Calculated properties

trigonal Cu₆SeS₅ in P3m1, trigonal was studied in DFT-PBE (remark: doubtful: it includes the strain energy of another functional's geometry), where its E_form equals -0.17 eV per atom.